Calculated properties

[DFT (PBEsol)] KNaPtTe2 (Cmc21), Cl substituting for Te (7-fold site), 1 in 12: net spin moment of the cell = 0.994 μB, largest spin moment on one atom = 0.168 μB